HISS+SOC gives RbCaSbI6 in P312 a calculated band-gap energy of 3.08 eV.
SCAN gives AgRhS2 in P3m1 a calculated band-gap energy of 0.91 eV.
HSE06 gives La3Ni2Au in P4/mmm a calculated band-gap energy of 0.00 eV.
r²SCAN predicts that SrHg3Ga in I4mm (-1.5% uniaxial strain along [100]) has a calculated band-gap energy of 0.00 eV.